DFT results

crystal	symmetry	case	method	mean atomic volume [Å³/atom]
Si<sub>4</sub>GeC<sub>3</sub>	P-43m, no. 215	(001) plane strained biaxially by +2%	DFT-PBEsol	13
Au4In7Sb	Amm2	-	DFT (LDA)	23